| Crystal | Case | Theory | Remark | VBM position with the wurtzite VBM as zero, anion-aligned [eV] | Conduction band edge position relative to the wurtzite conduction band edge, aligned at the anions [eV] |
|---|---|---|---|---|---|
| zb-AlN:Mg,Ta with Mg on 8.33% and Ta on 4.17% of cation sites | no applied stress, one SQS realization with cell contents Al₄₂Mg₄Ta₂N₄₈ | HSE06 on r2SCAN+rVV10 geometries | not checked against measurements | 0.73 | -0.72 |
| Ca+Hf co-substituted rocksalt Al₀.₆₇Sc₀.₃₃N (cation-site fractions: 2.08% Ca, 2.08% Hf) | no applied stress, one SQS realization with cell contents Al₃₀Sc₁₆HfCaN₄₈ | HSE06 on r2SCAN+rVV10 geometries | not checked against measurements | 1.21 | -1.13 |